We ran r²SCAN on PdBe2 (space group No. 194) and found that its net magnetic moment μ is 0.00 μ_B/atom.

When Ag2HgI4 (space group No. 111) is calculated with r²SCAN+D4, the net magnetic moment μ is 0.00 μ_B/atom.

When ThGaAl (space group No. 187) is calculated with r²SCAN, the net magnetic moment μ is 0.00 μ_B/atom.

We ran r²SCAN+U+rVV10 on ScTi3O6 (space group I213) and found that its net magnetic moment μ is 0.30 μ_B/atom.

We ran PBE on Li2PdO3 (space group C2/m) and found that its net magnetic moment μ is 0.00 μ_B/atom.

We ran r²SCAN on CaH(NH2) (space group No. 62) and found that its net magnetic moment μ is 0.00 μ_B/atom.

We ran r²SCAN on NaSbS2 (space group No. 166) and found that its net magnetic moment μ is 0.00 μ_B/atom.

We ran PBE on Li3NbS4 (space group No. 217) and found that its net magnetic moment μ is 0.00 μ_B/atom.